Computed values

| Compound | Symmetry | Case | Method | Workfunction [eV] |
|---|---|---|---|---|
| TaMoS2Se2 | P2/m | sheet, 2 layers | rVV10 | 5.56 |